Crystal, Symmetry, System, Functional, Result
Y3InC, Pm-3m, -1.2% biaxial strain in the (110) plane, r2SCAN meta-GGA, density 5.596 g/cm³; mean distance to the nearest neighbour 2.640 Å; shortest distance from In to its first shell of neighbours 3.436 Å; longest distance from In to its first shell of neighbours 3.496 Å; strain normal to the (110) plane 0.518 %
La2TiScO6, P4/mmm, -, DFT (PBEsol), density 6.211 g/cm³; mean distance to the nearest neighbour 2.129 Å; lattice constant a 3.968 Å; lattice constant c 7.924 Å; mean distance from the Ti site to its 6 nearest neighbours 1.964 Å